Calculated properties

PBE0-D3(BJ)//ωB97X-D3(BJ) gives the gas-phase dissociative electron attachment e⁻ + CoCp(CO)(thf) → CoCp(CO)⁻ + THF (thf: tetrahydrofuran) (remark: not checked against measurements; a ground state's spin is unsure) a thermochemical threshold E<sub>th</sub>(0 K) of -0.38 eV.
B2GP-PLYP-D3(BJ)//ωB97X-D3(BJ) predicts that the gas-phase dissociative electron attachment e⁻ + W(CO)5(NMe3) → W(CO)5⁻ + NMe3 (remark: not checked against measurements) has a thermochemical threshold E<sub>th</sub>(0 K) of -0.39 eV.
B2GP-PLYP-D3(BJ)//ωB97X-D3(BJ) gives the gas-phase dissociative ionization e⁻ + SeCl(OtBu) → SeCl + OtBu⁺ (rearranged) + 2 e⁻ (remark: not checked against measurements) a thermochemical threshold E<sub>th</sub>(0 K) of 8.26 eV.
B2GP-PLYP-D3(BJ)//ωB97X-D3(BJ) predicts that the gas-phase dissociative electron attachment e⁻ + YCp2Br → YCp2 + Br⁻ (remark: not checked against measurements) has a thermochemical threshold E<sub>th</sub>(0 K) of 1.76 eV.